Calculated properties

formula  space group  method  mass density [g/cm^3]  cohesive energy E_c [eV atom⁻¹]
orthorhombic Sr₂NiGa  Cmcm, #63  r2SCAN  3.80  3.00